Computed values

tetragonal YC2 [I4/mmm], +2% biaxial strain in the (001) plane, other dimensions held; SOGGA; lowest optical phonon frequency at Γ (imaginary shown as negative) 313.1 1/cm
CsBrF₂ [R-3m], biaxially strained by +1.5% in the (0001) plane, cell otherwise fixed; vdW-DF-C09; E_strained − E_unstrained 1.419 meV per atom; direction-averaged in-plane stress σ_ip (positive for tension) 0.672 GPa